Simulation summary

r²SCAN+rVV10 and r²SCAN predicts that C2H10As2N2O4 (#15) has a strongest infrared line of 2647 cm-1, a strongest infrared line's intensity of 6042 km/mol, a total infrared intensity of 18472 km/mol and a highest polar longitudinal frequency of 3127 cm-1.

r2SCAN meta-GGA predicts that β-potassium carbonate has a strongest infrared line of 1406 cm-1, a strongest infrared line's intensity of 1296 km/mol, a total infrared intensity of 3132 km/mol and a highest polar longitudinal frequency of 1513 cm-1.

r²SCAN+U and PBEsol+U predicts that CeCrS3 (Pnma) has a strongest infrared line of 239 cm-1, a strongest infrared line's intensity of 415 km/mol, a total infrared intensity of 2431 km/mol and a highest polar longitudinal frequency of 377 cm-1.

r²SCAN+rVV10 and r²SCAN predicts that Ag2 Ba1 S2 (#141) has a strongest infrared line of 198 cm-1, a strongest infrared line's intensity of 389 km/mol, a total infrared intensity of 938 km/mol and a highest polar longitudinal frequency of 357 cm-1.

r²SCAN+rVV10 and r²SCAN predicts that Ag1 Ge1 La1 Te3 (#11) has a strongest infrared line of 109 cm-1, a strongest infrared line's intensity of 427 km/mol, a total infrared intensity of 1963 km/mol and a highest polar longitudinal frequency of 167 cm-1.

r2SCAN meta-GGA gives B2 Ba1 Ge1 O6 (#148) a strongest infrared line of 1239 cm-1, a strongest infrared line's intensity of 5460 km/mol, a total infrared intensity of 8496 km/mol and a highest polar longitudinal frequency of 1390 cm-1.

r2SCAN meta-GGA predicts that Al2 Cs2 O9 P2 (#2) has a strongest infrared line of 1008 cm-1, a strongest infrared line's intensity of 1954 km/mol, a total infrared intensity of 8906 km/mol and a highest polar longitudinal frequency of 1239 cm-1.

r²SCAN+U and HSE06 gives Ba3 Fe2 O9 Y1 (#156) a strongest infrared line of 572 cm-1, a strongest infrared line's intensity of 2070 km/mol, a total infrared intensity of 15784 km/mol and a highest polar longitudinal frequency of 772 cm-1.